Relaxed structures from a DFT study of the reaction N-H* + InEt3 → N-InEt2* + C2H6 (first ligand exchange) on β-Si3N4(0001) with 6.0 NH2 and 6.0 NH per nm²

They can include metastable forms, forms that only their symmetry keeps from distorting, and reference structures, such as a clean host or a free molecule. Many lattices were held, and may come from another functional. Learned potentials proposed many of the starting structures, and made any amorphous part.

A slab (6 C, 60 H, 1 In, 69 N and 45 Si atoms), relaxed in r2SCAN+rVV10 with the first 60 atoms held:
181
Lattice="13.1581 0 0 -6.5791 11.3953 0 0 0 25" pbc="T T F"
H 10.907 0.976 6
H 6.859 1.361 6
H 1.971 1.461 6
H 4.328 4.775 6
H 0.28 5.159 6
H 8.55 5.26 6
H -2.251 8.573 6
H 6.859 8.958 6
H 1.971 9.058 6
H 4.546 1.866 6.36
H -0.657 2.727 6.36
H 9.268 3.005 6.359
H -2.033 5.664 6.36
H 5.922 6.525 6.36
H 2.69 6.803 6.359
H 4.546 9.463 6.36
H -0.657 10.323 6.36
H -3.89 10.602 6.359
N 8.772 0 7.197
Si 10.487 0.212 7.197
Si 7.731 1.378 7.197
Si 1.52 2.207 7.197
N -0.203 2.392 7.197
N 4.609 2.426 7.197
N 8.752 2.779 7.197
N 2.193 3.798 7.197
Si 3.908 4.011 7.197
Si 1.152 5.177 7.197
Si 8.099 6.006 7.197
N -1.97 6.225 7.197
N 6.376 6.19 7.197
N 2.173 6.577 7.197
N -4.386 7.597 7.197
Si -2.672 7.809 7.197
Si 7.731 8.975 7.197
Si 1.52 9.804 7.197
N -0.203 9.989 7.197
N 4.609 10.023 7.197
N -4.406 10.375 7.197
N 4.386 0 8.649
N 10.985 1.02 8.649
N 1.97 1.372 8.649
N 6.782 1.406 8.649
Si 5.059 1.591 8.649
Si -1.152 2.42 8.649
Si 9.251 3.586 8.649
N -2.193 3.798 8.649
N 4.406 4.818 8.649
N 0.203 5.205 8.649
N 8.549 5.171 8.649
Si -1.52 5.39 8.649
Si 5.427 6.218 8.649
Si 2.672 7.384 8.649
N 4.386 7.597 8.649
N -2.173 8.617 8.649
N 1.97 8.969 8.649
N 6.782 9.003 8.649
Si 5.059 9.188 8.649
Si -1.152 10.017 8.649
Si -3.908 11.183 8.649
Si 10.492 0.199 10.096
Si 7.736 1.385 10.102
Si 1.508 2.208 10.101
N -0.218 2.39 10.092
N 4.619 2.414 10.095
N 8.761 2.789 10.1
N 2.194 3.798 10.131
Si 3.914 3.999 10.102
Si 1.161 5.19 10.101
Si 8.086 6.01 10.101
N -1.962 6.213 10.095
N 6.36 6.192 10.095
N 2.182 6.592 10.096
N -4.386 7.6 10.131
Si -2.666 7.799 10.102
Si 7.737 8.989 10.103
Si 1.504 9.804 10.1
N -0.22 9.989 10.095
N 4.621 10.011 10.098
N -4.4 10.39 10.095
N 2.194 11.394 10.125
N 10.986 1.007 11.55
N 4.383 0 11.649
N 1.953 1.375 11.553
N 6.793 1.399 11.553
Si 5.075 1.587 11.557
Si -1.16 2.411 11.552
Si 9.248 3.608 11.552
N -2.19 3.801 11.647
N 4.409 4.805 11.554
N 0.219 5.218 11.555
N 8.54 5.185 11.556
Si -1.499 5.388 11.553
Si 5.412 6.209 11.554
Si 2.665 7.404 11.558
N -2.167 8.598 11.556
N 1.95 8.977 11.553
N 6.796 9.018 11.56
Si 5.078 9.188 11.563
Si -1.165 10.007 11.556
Si -3.913 11.197 11.557
N 4.385 7.602 11.654
N -0.149 2.431 12.933
N 4.572 2.458 12.938
N 8.73 2.734 12.927
N 6.416 6.213 12.936
N -2.011 6.252 12.936
N 2.168 6.53 12.94
N -0.164 10.012 12.939
N -4.406 10.321 12.94
Si 10.454 0.215 12.997
Si 7.711 1.367 13.025
Si 1.551 2.211 13.016
Si 3.902 4.03 13.021
Si 1.149 5.163 13.018
Si 8.108 6.017 13.015
Si -2.676 7.825 13.021
Si 7.726 8.957 13.024
Si 1.529 9.804 13.019
N 4.57 10.057 12.952
N 8.762 0.006 13.165
N 2.197 3.802 13.176
N -4.378 7.595 13.177
H 4.148 1.827 13.621
H -0.458 3.146 13.596
H -2.357 5.61 13.645
H 2.925 6.485 13.624
H 6.083 6.898 13.618
H 4.124 9.42 13.617
H -3.648 10.28 13.624
H -0.506 10.681 13.629
H 9.044 3.178 13.782
H 12.041 1.184 14.331
N 11.034 1.04 14.446
N 6.74 1.307 14.441
N 2.12 1.38 14.413
H 10.656 1.988 14.448
N 4.325 4.937 14.426
N 0.142 5.075 14.423
N 8.61 5.173 14.448
N -2.24 8.717 14.429
N 6.724 8.859 14.421
N 2.109 8.986 14.409
H 1.82 0.425 14.549
H 6.049 2.028 14.592
H 5.296 5.171 14.575
H -0.482 5.849 14.602
H 1.819 8.035 14.583
H -1.263 8.926 14.581
H 6.04 9.584 14.584
H 7.996 4.455 14.812
H 8.881 5.782 15.21
H 7.223 1.053 15.293
H 2.044 1.902 15.277
H 3.877 4.634 15.281
H 0.623 4.792 15.268
H -2.706 8.448 15.285
H 7.189 8.593 15.279
H 2.176 9.531 15.258
H 4.295 8.784 15.995
H 8.798 2.627 16.147
H -2.222 3.983 16.058
H -5.89 10.902 16.342
H 0.029 1.99 16.433
In 10.776 0.777 16.804
C 9.517 2.589 16.977
C 10.38 3.852 16.995
H 9.796 4.771 17.148
C 4.248 8.971 17.071
H 2.375 10.09 17.092
C -0.267 1.271 17.212
C 0.712 0.099 17.265
H 1.755 0.411 17.417
H 5.279 9.075 17.424
C 3.418 10.209 17.412
H 3.843 8.059 17.53
H -2.032 3.815 17.796
H 8.914 2.526 17.89
H -6.114 10.808 18.081
H -0.233 1.831 18.155
H 3.352 10.313 18.504

A slab (6 C, 60 H, 1 In, 69 N and 45 Si atoms), relaxed in r2SCAN+rVV10 with the first 60 atoms held:
181
Lattice="13.1581 0 0 -6.5791 11.3953 0 0 0 25" pbc="T T F"
H 10.907 0.976 6
H 6.859 1.361 6
H 1.971 1.461 6
H 4.328 4.775 6
H 0.28 5.159 6
H 8.55 5.26 6
H -2.251 8.573 6
H 6.859 8.958 6
H 1.971 9.058 6
H 4.546 1.866 6.36
H -0.657 2.727 6.36
H 9.268 3.005 6.359
H -2.033 5.664 6.36
H 5.922 6.525 6.36
H 2.69 6.803 6.359
H 4.546 9.463 6.36
H -0.657 10.323 6.36
H -3.89 10.602 6.359
N 8.772 0 7.197
Si 10.487 0.212 7.197
Si 7.731 1.378 7.197
Si 1.52 2.207 7.197
N -0.203 2.392 7.197
N 4.609 2.426 7.197
N 8.752 2.779 7.197
N 2.193 3.798 7.197
Si 3.908 4.011 7.197
Si 1.152 5.177 7.197
Si 8.099 6.006 7.197
N -1.97 6.225 7.197
N 6.376 6.19 7.197
N 2.173 6.577 7.197
N -4.386 7.597 7.197
Si -2.672 7.809 7.197
Si 7.731 8.975 7.197
Si 1.52 9.804 7.197
N -0.203 9.989 7.197
N 4.609 10.023 7.197
N -4.406 10.375 7.197
N 4.386 0 8.649
N 10.985 1.02 8.649
N 1.97 1.372 8.649
N 6.782 1.406 8.649
Si 5.059 1.591 8.649
Si -1.152 2.42 8.649
Si 9.251 3.586 8.649
N -2.193 3.798 8.649
N 4.406 4.818 8.649
N 0.203 5.205 8.649
N 8.549 5.171 8.649
Si -1.52 5.39 8.649
Si 5.427 6.218 8.649
Si 2.672 7.384 8.649
N 4.386 7.597 8.649
N -2.173 8.617 8.649
N 1.97 8.969 8.649
N 6.782 9.003 8.649
Si 5.059 9.188 8.649
Si -1.152 10.017 8.649
Si -3.908 11.183 8.649
N 8.773 0 10.133
Si 10.495 0.201 10.106
Si 7.739 1.39 10.103
Si 1.505 2.208 10.102
N -0.219 2.391 10.093
N 4.618 2.413 10.094
N 8.76 2.793 10.095
N 2.192 3.798 10.134
Si 3.914 3.998 10.102
Si 1.159 5.19 10.101
Si 8.086 6.007 10.101
N -1.962 6.212 10.095
N 6.361 6.19 10.092
N 2.181 6.59 10.093
N -4.386 7.598 10.134
Si -2.664 7.798 10.103
Si 7.738 8.989 10.102
Si 1.506 9.805 10.102
N -0.219 9.99 10.095
N 4.618 10.01 10.092
N -4.398 10.39 10.095
N 4.388 0.001 11.646
N 10.995 0.998 11.562
N 1.951 1.376 11.557
N 6.797 1.424 11.559
Si 5.077 1.588 11.556
Si -1.164 2.406 11.554
Si 9.249 3.601 11.555
N -2.192 3.799 11.645
N 4.415 4.8 11.555
N 0.217 5.224 11.557
N 8.53 5.173 11.555
Si -1.503 5.385 11.555
Si 5.415 6.208 11.551
Si 2.668 7.402 11.552
N 4.386 7.596 11.638
N -2.166 8.598 11.559
N 1.949 8.972 11.556
N 6.794 9.021 11.556
Si 5.072 9.185 11.553
Si -1.162 10.006 11.557
Si -3.91 11.199 11.556
N -0.148 2.452 12.929
N 4.558 2.451 12.936
N 8.766 2.72 12.939
N -2.022 6.245 12.938
N 6.419 6.229 12.933
N 2.184 6.523 12.935
N -0.158 10.02 12.94
N 4.546 10.038 12.932
N -4.398 10.32 12.938
Si 10.48 0.227 13.043
Si 7.728 1.362 13.022
Si 1.544 2.216 13.017
Si 3.903 4.027 13.019
Si 1.152 5.166 13.015
Si 8.112 6.012 13.012
Si -2.68 7.822 13.021
Si 7.725 8.962 13.017
Si 1.537 9.806 13.019
N 2.199 3.804 13.185
N -4.386 7.598 13.185
N 2.191 11.394 13.189
H 4.134 1.819 13.617
H 9.533 2.664 13.612
H -0.47 3.159 13.593
H -2.449 5.61 13.615
H 2.946 6.473 13.613
H 6.084 6.916 13.609
H 4.12 9.401 13.607
H -3.636 10.266 13.617
H -0.493 10.706 13.618
H 11.947 1.409 14.307
N 10.99 1.08 14.434
N 6.719 1.315 14.424
N 2.098 1.375 14.421
N 4.349 4.93 14.423
N 0.148 5.1 14.422
N 8.659 5.169 14.42
N -2.235 8.719 14.428
N 6.713 8.898 14.418
N 2.097 8.962 14.422
H 1.798 0.415 14.528
H 6.037 2.056 14.525
H 8.329 4.217 14.525
H 5.329 5.151 14.542
H -0.527 5.845 14.54
H 1.788 8.005 14.534
H 6.028 9.637 14.515
H -1.255 8.937 14.551
H 7.206 1.135 15.292
H 2.005 1.889 15.287
H 3.933 4.604 15.285
H 0.648 4.916 15.282
H 8.544 5.693 15.278
H -2.656 8.395 15.289
H 7.197 8.715 15.287
H 2.004 9.484 15.282
H 9.619 3.198 16.293
H -2.354 5.387 16.323
In 10.68 0.684 16.427
H 1.54 11.087 16.428
H -6.014 10.981 16.478
H -0.173 1.978 16.888
H -1.289 4.146 16.968
C 9.759 3.729 17.243
C -2.221 4.687 17.151
C 2.245 11.284 17.241
H 8.819 4.25 17.449
C -0.608 1.148 17.457
H 2.864 9.202 17.505
C -6.219 11.36 17.485
H 8.383 0.692 17.843
H 1.328 0.234 17.927
H 9.899 2.996 18.046
H -2.1 5.261 18.074
C 2.46 10.033 18.094
H 6.544 10.522 18.07
H -0.802 1.519 18.469
H 1.525 9.681 18.545
H 3.163 10.216 18.911

A slab (6 C, 60 H, 1 In, 69 N and 45 Si atoms), relaxed in r2SCAN+rVV10 with the first 60 atoms held:
181
Lattice="13.1581 0 0 -6.5791 11.3953 0 0 0 25" pbc="T T F"
H 10.907 0.976 6
H 6.859 1.361 6
H 1.971 1.461 6
H 4.328 4.775 6
H 0.28 5.159 6
H 8.55 5.26 6
H -2.251 8.573 6
H 6.859 8.958 6
H 1.971 9.058 6
H 4.546 1.866 6.36
H -0.657 2.727 6.36
H 9.269 3.005 6.359
H -2.033 5.664 6.36
H 5.922 6.525 6.36
H 2.689 6.803 6.359
H 4.546 9.463 6.36
H -0.657 10.323 6.36
H -3.89 10.602 6.359
N 8.772 0 7.197
Si 10.487 0.212 7.197
Si 7.731 1.379 7.197
Si 1.52 2.207 7.197
N -0.203 2.392 7.197
N 4.609 2.426 7.197
N 8.752 2.779 7.197
N 2.193 3.798 7.197
Si 3.908 4.011 7.197
Si 1.152 5.177 7.197
Si 8.099 6.006 7.197
N -1.97 6.225 7.197
N 6.376 6.191 7.197
N 2.173 6.577 7.197
N -4.386 7.597 7.197
Si -2.672 7.809 7.197
Si 7.731 8.975 7.197
Si 1.52 9.804 7.197
N -0.203 9.989 7.197
N 4.609 10.023 7.197
N -4.406 10.375 7.197
N 4.386 0 8.649
N 10.985 1.02 8.649
N 1.97 1.372 8.649
N 6.783 1.406 8.649
Si 5.059 1.591 8.649
Si -1.152 2.42 8.649
Si 9.251 3.586 8.649
N -2.193 3.799 8.649
N 4.406 4.818 8.649
N 0.203 5.205 8.649
N 8.549 5.171 8.649
Si -1.52 5.389 8.649
Si 5.427 6.218 8.649
Si 2.672 7.384 8.649
N 4.386 7.597 8.649
N -2.173 8.617 8.649
N 1.97 8.969 8.649
N 6.782 9.003 8.649
Si 5.059 9.188 8.649
Si -1.152 10.017 8.649
Si -3.908 11.183 8.649
N 8.771 -0.001 10.129
Si 10.49 0.205 10.102
Si 7.739 1.392 10.101
Si 1.505 2.208 10.102
N -0.219 2.389 10.094
N 4.619 2.412 10.095
N 8.76 2.792 10.093
N 2.192 3.799 10.129
Si 3.914 3.996 10.1
Si 1.159 5.189 10.102
Si 8.087 6.006 10.101
N -1.96 6.212 10.093
N 6.362 6.189 10.093
N 2.18 6.593 10.095
N -4.384 7.596 10.128
Si -2.663 7.796 10.102
Si 7.741 8.985 10.101
Si 1.505 9.806 10.099
N -0.22 9.986 10.097
N 4.613 10.01 10.098
N -4.4 10.39 10.095
N 4.387 0 11.647
N 10.978 1.01 11.554
N 1.954 1.379 11.555
N 6.801 1.419 11.556
Si 5.081 1.587 11.558
Si -1.163 2.407 11.556
Si 9.25 3.603 11.553
N -2.19 3.8 11.643
N 4.409 4.799 11.553
N 0.218 5.225 11.556
N 8.531 5.174 11.554
Si -1.503 5.386 11.555
Si 5.417 6.201 11.551
Si 2.67 7.401 11.554
N 4.389 7.593 11.645
N -2.171 8.597 11.557
N 1.954 8.976 11.558
N 6.798 9.004 11.556
Si 5.079 9.179 11.55
Si -1.168 10.003 11.557
Si -3.912 11.203 11.555
N -0.154 2.421 12.935
N 4.572 2.453 12.937
N 8.759 2.73 12.934
N -2.019 6.25 12.934
N 6.423 6.211 12.933
N 2.186 6.523 12.944
N -0.164 10.013 12.943
N 4.578 10.062 12.924
N -4.41 10.328 12.937
Si 10.486 0.234 13.027
Si 7.728 1.373 13.024
Si 1.541 2.211 13.021
Si 3.903 4.02 13.017
Si 1.144 5.159 13.02
Si 8.117 6 13.02
Si -2.684 7.82 13.022
Si 7.733 8.96 13.015
Si 1.526 9.834 13.004
N 8.781 0.004 13.176
N 2.198 3.802 13.176
N 8.766 7.591 13.176
H 4.167 1.822 13.63
H 9.506 2.697 13.628
H -0.492 3.099 13.621
H -2.427 5.615 13.621
H 2.974 6.419 13.589
H 6.041 6.831 13.643
H -3.65 10.277 13.618
H -0.505 10.694 13.625
H 4.75 9.537 13.773
H 1.623 7.96 14.323
N 10.939 1.111 14.432
N 6.742 1.296 14.423
N 2.114 1.389 14.425
N 4.342 4.931 14.418
N 0.14 5.093 14.42
N 8.673 5.176 14.427
N -2.268 8.724 14.422
H -0.535 5.838 14.539
N 1.874 8.941 14.488
N 6.749 8.948 14.453
H 1.831 0.431 14.575
H 11.912 1.352 14.557
H 6.071 2.025 14.615
H 8.367 4.227 14.589
H 5.327 5.079 14.591
H -1.306 8.968 14.606
H 2.874 8.92 14.682
H 6.417 9.85 14.775
H 7.196 8.477 15.23
H 10.502 0.82 15.296
H 7.171 0.936 15.265
H 2.088 1.926 15.282
H 3.857 4.668 15.267
H 0.641 4.924 15.283
H 8.69 5.718 15.28
H -2.755 8.49 15.276
H -1.185 10.847 15.821
H 2.544 6.529 15.923
H 4.345 9.74 16.013
H 9.294 0.238 16.727
In 1.092 9.424 16.705
H 0.152 6.859 16.803
C -0.827 10.518 16.799
C 2.282 6.491 16.986
C 4.195 10.065 17.051
H 2.182 5.425 17.25
H -1.577 9.814 17.181
C 1.026 7.302 17.297
C 2.816 10.684 17.274
H 5.023 10.753 17.279
H 6.62 1.043 17.41
H 3.153 6.866 17.534
C 5.868 0.32 17.746
H 4.336 9.176 17.673
H 4.922 0.867 17.85
H 2.698 10.955 18.33
H 0.809 7.265 18.371
H 6.171 0.015 18.754

A slab (6 C, 60 H, 1 In, 69 N and 45 Si atoms), relaxed in r2SCAN+rVV10 with the first 60 atoms held:
181
Lattice="13.1581 0 0 -6.5791 11.3953 0 0 0 25" pbc="T T F"
H 10.907 0.976 6
H 6.859 1.361 6
H 1.971 1.461 6
H 4.328 4.775 6
H 0.28 5.159 6
H 8.55 5.26 6
H -2.251 8.573 6
H 6.859 8.958 6
H 1.971 9.058 6
H 4.546 1.866 6.36
H -0.657 2.727 6.36
H 9.269 3.005 6.359
H -2.033 5.664 6.36
H 5.922 6.525 6.36
H 2.689 6.803 6.359
H 4.546 9.463 6.36
H -0.657 10.323 6.36
H -3.89 10.602 6.359
N 8.772 0 7.197
Si 10.487 0.212 7.197
Si 7.731 1.379 7.197
Si 1.52 2.207 7.197
N -0.203 2.392 7.197
N 4.609 2.426 7.197
N 8.752 2.779 7.197
N 2.193 3.798 7.197
Si 3.908 4.011 7.197
Si 1.152 5.177 7.197
Si 8.099 6.006 7.197
N -1.97 6.225 7.197
N 6.376 6.191 7.197
N 2.173 6.577 7.197
N -4.386 7.597 7.197
Si -2.672 7.809 7.197
Si 7.731 8.975 7.197
Si 1.52 9.804 7.197
N -0.203 9.989 7.197
N 4.609 10.023 7.197
N -4.406 10.375 7.197
N 4.386 0 8.649
N 10.985 1.02 8.649
N 1.97 1.372 8.649
N 6.783 1.406 8.649
Si 5.059 1.591 8.649
Si -1.152 2.42 8.649
Si 9.251 3.586 8.649
N -2.193 3.799 8.649
N 4.406 4.818 8.649
N 0.203 5.205 8.649
N 8.549 5.171 8.649
Si -1.52 5.389 8.649
Si 5.427 6.218 8.649
Si 2.672 7.384 8.649
N 4.386 7.597 8.649
N -2.173 8.617 8.649
N 1.97 8.969 8.649
N 6.782 9.003 8.649
Si 5.059 9.188 8.649
Si -1.152 10.017 8.649
Si -3.908 11.183 8.649
N 8.771 0.001 10.126
Si 10.491 0.206 10.101
Si 7.738 1.393 10.101
Si 1.505 2.208 10.102
N -0.219 2.392 10.093
N 4.617 2.411 10.094
N 8.759 2.794 10.095
N 2.192 3.799 10.13
Si 3.913 3.996 10.1
Si 1.158 5.189 10.102
Si 8.088 6.006 10.102
N -1.961 6.211 10.094
N 6.362 6.189 10.093
N 2.179 6.592 10.093
N -4.383 7.596 10.129
Si -2.662 7.797 10.102
Si 7.74 8.985 10.101
Si 1.507 9.807 10.096
N -0.218 9.986 10.097
N 4.613 10.01 10.098
N -4.399 10.389 10.095
Si 5.077 9.178 11.55
N 10.979 1.013 11.551
N 1.955 1.378 11.555
N 6.797 1.42 11.555
Si 5.078 1.586 11.555
Si -1.164 2.41 11.554
Si 9.246 3.602 11.559
N -2.193 3.801 11.648
N 4.41 4.798 11.551
N 0.215 5.224 11.557
N 8.529 5.174 11.556
Si -1.505 5.388 11.557
Si 5.416 6.2 11.55
Si 2.67 7.4 11.551
N 4.389 7.591 11.642
N -2.168 8.599 11.556
N 1.962 8.979 11.551
N 6.797 9.004 11.557
Si -1.16 10.001 11.562
Si -3.909 11.201 11.555
N -2.189 11.392 11.65
N -0.151 2.427 12.931
N 4.559 2.452 12.932
N 8.749 2.731 12.944
N 6.422 6.212 12.933
N -2.019 6.254 12.938
N 2.184 6.522 12.937
N 4.573 10.058 12.923
N -4.41 10.329 12.937
Si 10.492 0.235 13.025
Si 7.721 1.368 13.024
Si 1.543 2.213 13.018
Si 3.9 4.023 13.016
Si 1.143 5.162 13.02
Si 8.115 6.002 13.022
Si -2.688 7.825 13.019
Si 7.732 8.962 13.015
Si 1.544 9.835 12.999
N -0.15 10.008 12.95
N 8.786 0.011 13.168
N 2.195 3.804 13.179
N 8.764 7.592 13.176
H 4.138 1.82 13.615
H 9.501 2.694 13.633
H -0.489 3.108 13.614
H -2.431 5.619 13.624
H 2.959 6.434 13.598
H 6.03 6.818 13.649
H -3.646 10.268 13.615
H -0.48 10.706 13.621
H 4.819 9.571 13.777
N 10.973 1.1 14.424
N 6.699 1.27 14.406
N 2.114 1.387 14.421
N 4.345 4.931 14.415
N 0.144 5.101 14.425
N 8.673 5.182 14.431
H 1.566 8.001 14.378
N -2.272 8.749 14.407
H 11.945 1.361 14.518
H 6.013 2.001 14.531
H 2.967 8.776 14.484
N 1.961 8.941 14.463
N 6.749 8.963 14.457
H 1.839 0.425 14.563
H 8.368 4.233 14.596
H 5.329 5.074 14.593
H -0.533 5.84 14.559
H -1.302 8.983 14.563
H 6.466 9.876 14.796
H 7.173 8.457 15.225
H 10.553 0.84 15.305
H 7.154 1.03 15.277
H 2.086 1.918 15.281
H 3.853 4.686 15.265
H 0.631 4.89 15.287
H 8.691 5.726 15.283
H -2.721 8.484 15.273
H 8.85 0.691 16.048
H 2.485 6.365 16.198
H -1.368 10.518 16.396
H -0.592 8.058 16.49
H 4.205 8.224 16.492
In 1.756 9.474 16.785
C 8.776 0.225 17.036
C 2.923 6.611 17.174
C 3.397 8.063 17.221
C -0.289 8.802 17.236
C -1.304 9.943 17.327
H 3.732 5.887 17.353
H 4.345 11.389 17.394
H 7.917 0.701 17.526
H -2.322 9.595 17.558
C 10.051 0.484 17.841
H 10.288 1.552 17.935
H 2.148 6.419 17.923
H -1.029 10.654 18.113
H -0.249 8.26 18.189
H 3.833 8.288 18.201
H 9.968 0.085 18.857

A slab (6 C, 60 H, 1 In, 69 N and 45 Si atoms), relaxed in r2SCAN+rVV10 with the first 60 atoms held:
181
Lattice="13.1581 0 0 -6.5791 11.3953 0 0 0 25" pbc="T T F"
H 10.907 0.976 6
H 6.859 1.361 6
H 1.971 1.461 6
H 4.328 4.775 6
H 0.28 5.159 6
H 8.55 5.26 6
H -2.251 8.573 6
H 6.859 8.958 6
H 1.971 9.058 6
H 4.546 1.866 6.36
H -0.657 2.727 6.36
H 9.269 3.005 6.359
H -2.033 5.664 6.36
H 5.922 6.525 6.36
H 2.689 6.803 6.359
H 4.546 9.463 6.36
H -0.657 10.323 6.36
H -3.89 10.602 6.359
N 8.772 0 7.197
Si 10.487 0.212 7.197
Si 7.731 1.379 7.197
Si 1.52 2.207 7.197
N -0.203 2.392 7.197
N 4.609 2.426 7.197
N 8.752 2.779 7.197
N 2.193 3.798 7.197
Si 3.908 4.011 7.197
Si 1.152 5.177 7.197
Si 8.099 6.006 7.197
N -1.97 6.225 7.197
N 6.376 6.191 7.197
N 2.173 6.577 7.197
N -4.386 7.597 7.197
Si -2.672 7.809 7.197
Si 7.731 8.975 7.197
Si 1.52 9.804 7.197
N -0.203 9.989 7.197
N 4.609 10.023 7.197
N -4.406 10.375 7.197
N 4.386 0 8.649
N 10.985 1.02 8.649
N 1.97 1.372 8.649
N 6.783 1.406 8.649
Si 5.059 1.591 8.649
Si -1.152 2.42 8.649
Si 9.251 3.586 8.649
N -2.193 3.799 8.649
N 4.406 4.818 8.649
N 0.203 5.205 8.649
N 8.549 5.171 8.649
Si -1.52 5.389 8.649
Si 5.427 6.218 8.649
Si 2.672 7.384 8.649
N 4.386 7.597 8.649
N -2.173 8.617 8.649
N 1.97 8.969 8.649
N 6.782 9.003 8.649
Si 5.059 9.188 8.649
Si -1.152 10.017 8.649
Si -3.908 11.183 8.649
Si 10.492 0.199 10.097
Si 7.735 1.385 10.102
Si 1.506 2.208 10.102
N -0.22 2.39 10.094
N 4.619 2.413 10.094
N 8.761 2.788 10.098
N 2.193 3.798 10.128
Si 3.914 3.998 10.102
Si 1.161 5.19 10.101
Si 8.086 6.01 10.101
N -1.962 6.213 10.093
N 6.361 6.189 10.095
N 2.182 6.593 10.095
N -4.386 7.599 10.128
Si -2.665 7.799 10.102
Si 7.739 8.989 10.101
Si 1.504 9.803 10.102
N -0.22 9.988 10.094
N 4.621 10.011 10.096
N -4.4 10.391 10.094
N 2.194 11.393 10.127
N 4.383 0.001 11.644
N 10.986 1.004 11.553
N 1.945 1.375 11.557
N 6.794 1.404 11.554
Si 5.075 1.587 11.556
Si -1.165 2.411 11.552
Si 9.248 3.607 11.55
N -2.191 3.803 11.643
N 4.408 4.801 11.555
N 0.218 5.218 11.553
N 8.541 5.184 11.556
Si -1.5 5.389 11.551
Si 5.412 6.205 11.554
Si 2.666 7.406 11.558
N 4.386 7.599 11.647
N -2.167 8.599 11.555
N 1.95 8.978 11.558
N 6.799 9.015 11.556
Si 5.08 9.182 11.557
Si -1.166 10.007 11.555
Si -3.914 11.199 11.556
N -0.162 2.432 12.941
N 4.558 2.454 12.935
N 8.734 2.732 12.924
N 6.418 6.21 12.936
N -2.012 6.254 12.933
N 2.171 6.53 12.937
N -0.164 10.016 12.937
N 4.57 10.049 12.942
N -4.404 10.32 12.935
Si 10.455 0.206 12.997
Si 7.711 1.367 13.028
Si 1.54 2.21 13.021
Si 3.894 4.028 13.021
Si 1.147 5.169 13.017
Si 8.111 6.013 13.015
Si -2.676 7.827 13.021
Si 7.727 8.957 13.021
Si 1.527 9.803 13.027
N 8.763 0.005 13.173
N 2.188 3.801 13.177
N -4.379 7.593 13.178
H 4.14 1.823 13.621
H -0.467 3.165 13.587
H -2.359 5.613 13.644
H 2.923 6.491 13.627
H 6.083 6.895 13.617
H 4.149 9.414 13.624
H -3.65 10.283 13.623
H -0.508 10.68 13.632
H 9.096 3.145 13.775
H 12.035 1.219 14.314
N 6.73 1.321 14.435
N 2.095 1.375 14.423
N 4.322 4.933 14.425
N 0.138 5.096 14.418
N -2.243 8.721 14.429
N 6.733 8.868 14.419
N 2.093 8.99 14.425
H 1.789 0.418 14.543
N 11.053 0.967 14.471
N 8.608 5.164 14.456
H 10.586 1.855 14.644
H 6.027 2.036 14.555
H 5.294 5.166 14.573
H -0.484 5.874 14.587
H 1.813 8.039 14.609
H -1.268 8.931 14.593
H 6.054 9.593 14.602
H 7.985 4.428 14.768
H 8.777 5.791 15.234
H 7.205 1.101 15.302
H 1.989 1.895 15.286
H 3.872 4.641 15.282
H 0.61 4.813 15.268
H -2.725 8.47 15.281
H 7.181 8.565 15.273
H 2.199 9.535 15.27
H -0.413 2.784 15.918
H 4.464 8.815 15.856
H 8.896 1.983 16.504
In 10.928 0.113 16.689
H 0.475 0.557 16.807
C 4.418 9.301 16.834
H 8.204 0.439 16.999
C -0.28 2.583 16.987
C 9.034 1.134 17.189
C -0.347 1.09 17.302
H 0.678 3.042 17.278
H 3.474 8.971 17.285
H 6.547 9.256 17.342
H -1.066 3.143 17.507
C 5.593 8.862 17.709
H 5.691 7.769 17.769
H -0.203 0.923 18.376
C 8.981 1.617 18.639
H 5.493 9.229 18.736
H 8.04 2.125 18.888
H 9.793 2.318 18.857
H 9.087 0.785 19.343
